bare AlN(10-10), surface N atom (bonded to 4 Al; 0.1 Å below the adsorbate-free surface's top heavy atom) beside reacted NF3 (split into N (on N) and 3 × F (on Al)), coverage 1.08 per nm² / r²SCAN ΔSCF on r²SCAN+rVV10 geometries (remark: its lab check passed, but had no case like this; other products may be lower) / N 1s XPS binding energy referred to the vacuum level of the surface before adsorption and calibrated to a single measured peak 400.74 eV / N 1s relative binding energy (substrate line set to zero) -0.37 eV / N 1s BE shift from the substrate line (initial-state part only) -0.71 eV / final-state (screening) contribution to the N 1s binding energy shift from the substrate line 0.34 eV
H<sub>2</sub>O_ads on iridium (111) / optB88-vdW//rev-vdW-DF2 (remark: the same calculation in rev-vdW-DF2 missed its lab check on binding energies) / harmonic Gibbs free energy of adsorption at 10 Pa and 200 °C 0.55 eV / harmonic Gibbs free energy of adsorption at 10 Pa and 300 °C 0.75 eV / harmonic Gibbs free energy of adsorption at 10 Pa and 400 °C 0.96 eV
amorphous Al<sub>2</sub>O<sub>3</sub> with no terminating surface groups, inhibitor layer of (dimethylamino)trimethylsilane (bound by SiMe3(NMe2) → SiC4H12N* + CH3*), A = 1.11 nm² per cell / rev-vdW-DF2//r²SCAN+rVV10 (remark: r2SCAN+rVV10 missed its lab check on layers' densities and losses; one more molecule would fit; one patch of a glass that a learned potential made) / coverage at saturation, defined by site exhaustion or by further molecules gaining over 0.9 eV less than the first 0.9 molecules per nm²
a-InGaZnO<sub>4</sub> obtained at a quenching rate of 270 K ps⁻¹, O atom (neighbours Ga at 1.87 Å (which has 4 O), Zn at 2.07 Å (4 O), In at 2.15 Å (5 O), In at 2.29 Å (5 O); 4.48 Å from the defect) at an O vacancy holding one H (charge 0; as H on metal; the missing O was bonded to 2 In and 1 Zn; nearest metals In at 1.8 Å, In at 2.0 Å, In at 2.6 Å, Ga at 3.2 Å and Ga at 3.3 Å) / r2SCAN (remark: not checked against measurements; a learned potential made the glass; this form is never the stable one in HSE06) / A<sub>iso</sub>(¹⁷O) -41.5 MHz / smallest-magnitude ¹⁷O A-tensor principal component -31.1 MHz / oxygen-17 principal hyperfine parameter A of intermediate magnitude -31.2 MHz / ¹⁷O HFC tensor principal value of greatest magnitude -62.1 MHz
O_i near the a-Al<sub>2</sub>O<sub>3</sub>/a-InGaZnO<sub>4</sub> interface, 3.9 Å into the amorphous InGaZnO4 from interface 1, bonded to 1 Ga + 2 O at charge +2, bonded to 1 Ga + 2 In at charge -2, Fermi level at the VBM of amorphous InGaZnO4, against O2 molecules / HSE06 (remark: one site in one model; not checked against measurements) / E<sub>f</sub> (q = 0) 0.96 eV / E<sub>f</sub> (q = -1) 2.74 eV / E<sub>f</sub> (q = -2) 4.46 eV
hexagonal gallium mononitride, phosphorus–gallium complex (P<sub>N</sub>–Ga<sub>i</sub>), charge +3, atom: P with 5 Ga at 2.24 to 2.42 Å, part of the defect / r2SCAN / net Bader charge on P in the ground state -1.06 e
Al_W in free-standing monolayer 2H-WSe<sub>2</sub> / dielectric-dependent range-separated hybrid r²SCAN (remark: such values missed their lab check) / (-/2-) charge transition level above the VBM 2.24 eV / (-/2-) charge transition level below the CBM 0.33 eV / CTL (-1/-2) w.r.t. vacuum -3.52 eV
gaseous PdO(OH), name: hydroxooxopalladium / ωB97X-D3(BJ) / Hirshfeld charge on Pd 0.69 e / partial charge (Hirshfeld) of the lone O on central Pd -0.32 e / Hirshfeld charge on the OH ligand -0.38 e / integrated spin density on the Pd atom (Hirshfeld partitioning) 1.55 / Hirshfeld atomic spin population of the lone oxygen atom on the central palladium 1.23 / Hirshfeld N<sub>α</sub> − N<sub>β</sub> for the hydroxo ligand 0.22
antipolar orthorhombic (Pbca) ZrO2 with Co on 9.38% of the cation sites and compensating vacancies on 4.69% of the O sites, stress-free, one quasi-random Zr29Co3O61 cell / PBEsol (remark: not checked against measurements; a structure wasn't relaxed in its final electronic state) / pseudocubic short-axis length 5.031 Å / intermediate edge length of the pseudocubic cell 5.089 Å / largest of the three pseudocubic cell lengths 5.196 Å
aqueous conversion of [Ce(NH2O)(H2O)6]²⁺ (distorted dodecahedral, doublet, ligand bound by 1 O on N and 1 amine N) to [Ce(NH2O)(H2O)7]²⁺ (capped square antiprismatic, doublet, ligand bound by 1 O on N and 1 amine N), balanced by liquid water; ligand, in any protonation state: hydroxylamine / r²SCAN-D4/SMD//B3LYP-D4 with no outer waters (remark: not checked against measurements; Ce's f orbital was held fixed, which can move it by several kJ/mol) / standard-state Gibbs free energy change (25 °C) 1.9 kJ mol⁻¹
AlH(CH<sub>3</sub>)<sub>2</sub> adsorbate on the NiAl(110) slab with mixed Al–Ni termination and a pre-existing Cl adlayer of 7.5 atoms/nm², in-plane cell area 0.94 nm² / rev-vdW-DF2 (remark: this method missed its lab check on clean surfaces; the layer rearranges into a higher form than its reference, and a lower one may exist) / ΔE<sub>ads</sub> (negative for stable adsorption) -1.65 eV / ΔE<sub>ads</sub> relative to the clean surface (positive = weaker adsorption) 0.14 eV
a-In-Zn-O (cation ratio In:Zn = 2:1), Zn atom (bonded to 5 O; 3.93 Å from the defect) at interstitial H (charge -1; as H on metal; nearest metals In at 1.9 Å, In at 2.1 Å, In at 3.6 Å, In at 3.7 Å and In at 3.8 Å) / r2SCAN (remark: not checked against measurements; a learned potential made the glass; usually not the lowest form at this charge; without the cell's charged background, about 0.2 eV higher per unit of positive charge; with the core hole its sign may differ) / Zn 1s XPS binding energy shift (initial-state approximation) referenced to the mean of all Zn sites in the defect-free film -0.38 eV / initial-state chemical shift of the Zn 1s XPS binding energy from the same atom's defect-free value 0.12 eV